Calculated properties

## Nb2MoAl9 (C2/m)
HSE06 results
density of states N(E) averaged over approximately E_F ± 0.4 eV: 0.116 states/eV per atom
electron spin polarization in an energy window around E_F: 12.74 %
maximum site-projected spin moment: 0.556 μ_B

## 2H-NbTe2 (P63/mmc), sheet, 2 layers
HSE06+D3(BJ) results
density of states N(E) averaged over approximately E_F ± 0.2 eV: 0.793 states/eV per atom

## AgInSeSO₈ (Cm, #8)
MACE-MPA-0 (machine-learned potential) results
highest Γ-point phonon frequency of the simulation cell: 1128 cm-1
ΔE_mix vs. C2/m AgInSe₂O₈ and C2/m AgInS₂O₈: 4.807 meV per atom

## AgIn₃As₂S₂ (P4̄m2, #115), As-site Se (SeAs), 1 in 8
TM results
remark: doubtful: it includes the strain energy of another functional's geometry
ΔE_sub: 0.0 eV

## BaV2CoO8 (P-3), (11-20) surface, 7.7 Å film
r2SCAN results
net magnetization: 0.2 μ_B/atom

## Rb₂LiVS₄ (Fddd, #70)
HSE06 results
computed minimum vertical band gap: 2.684 eV

## CaTiIr₂Ge (I4̄m2, #119), (100)-oriented surface, 4.0 Å film
r2SCAN+D3(BJ)+SOC results
surface formation energy: 1.8 J m⁻²

## Mn2Fe (C2/c), (001) surface, 7.8 Å film
vdW-DF-cx results
density of states N(E) averaged over approximately E_F ± 0.2 eV: 1.062 states/eV per atom

## V3W3Mo2 (Immm), (100) surface, 4.6 Å film
r2SCAN results
work function φ: 4.2 eV

## Ti₃MoIr (Cmcm, #63), (001)-oriented surface, 6.6 Å film
PBEsol results
work function φ: 4.6 eV

## NaNbRhIn (F4̄3m, #216)
HSE06 results
cell length a: 6.461 angstrom
theoretical density: 8.215 g/cm3
mean nearest-neighbour distance: 2.797 angstrom
Na–neighbour distance averaged over the 8 closest atoms: 2.798 angstrom

## GeSi₃C (R3m, #160)
LDA results
density of states N(E) averaged over approximately E_F ± 0.4 eV: 0.120 states/eV per atom

## BaLa₂Co (P3̄m1, #164)
mBEEF results
remark: doubtful: it includes the strain energy of another functional's geometry
heat of formation: 0.0 eV per atom

## YCoAl₂, (001)-oriented film, about 14 Å thick, with Si for the outermost Al
HISS results
density of states N(E) averaged over approximately E_F ± 0.2 eV: 0.403 states/eV per atom

## Co₃AuSn₂, (101̄0)-oriented film, about 11 Å thick (on the ordered crystal's own axes)
vdW-DF-cx results
work function φ: 4.7 eV

## Cd₄La₃GdPd₈ (R3̄m, #166)
MACE-MPA-0 (machine-learned potential) results
volume: 22 Å³/atom